Within transition-state theory on optB88-vdW//r2SCAN+rVV10, bis(ethylcyclopentadienyl)ruthenium adsorbed on a full inhibitor layer of (dimethylamino)trimethylsilane (bound by SiMe3(NMe2) → SiC3H9* + C2H6N*; 1.1 per nm²) on Ru(0001) with a (2×2) overlayer of 0.25 ML O in hcp hollow sites (at a gas pressure of 10 Pa, in a 1.76 nm² simulation cell) (remark: not checked against measurements; with estimated vibrations) is found to have a log10 of the equilibrium fractional coverage by the intact molecule, ignoring reactions (250 °C) of -3.9. Within transition-state theory on rev-vdW-DF2//r2SCAN+rVV10, tricarbonyl(trimethylenemethane)ruthenium adsorbed on Si(100)-(2×1) surface with one NH$_{2}$ and one H per dimer and all NH$_{2}$ groups aligned on one side of the row (at a gas pressure of 10 Pa, in a 1.18 nm² simulation cell) (remark: not checked against measurements) is found to have a log10 of the equilibrium fractional coverage by the intact molecule, ignoring reactions (250 °C) of -9.4. Within transition-state theory on r2SCAN+rVV10, Ge2H6 adsorbed on a-HfO$_{2}$ slab with 6.7 surface OH per nm² (at a gas pressure of 10 Pa, in a 1.19 nm² simulation cell) (remark: not checked against measurements; one patch of a glass that a learned potential made) is found to have a log10 of the equilibrium fractional coverage by the intact molecule, ignoring reactions (250 °C) of -6.2. Tetrakis(dimethylamido)hafnium adsorbed on a full inhibitor layer of bis(dimethylamino)dimethylsilane (bound by SiMe2(NMe2)2 + H* → SiC4H12N* + C2H7N; 1.9 per nm²) on disordered RuO2 layer on Ru(0001), with 3.8 OH per nm² (a model of ruthenium's native oxide) (1.57 nm² cell, gas at 10 Pa) was studied in transition-state theory on optB88-vdW//r2SCAN+rVV10 (remark: not checked against measurements; a surface atom is drawn up, over an unknown barrier; its electronic state is in doubt; one patch of a glass that a learned potential made; with estimated vibrations), where its log10 of the equilibrium fractional coverage by the intact molecule, ignoring reactions (250 °C) equals -8.3.